Computed values

We ran MACE-MPA-0+D3(BJ) (machine-learned potential) on a neutral Cs vacancy defect (next to 4 F and 2 H) in Cs5HF4 (No. 87) (30-atom supercell, referenced to the pure elements) and found that its E_form is 1.9 eV.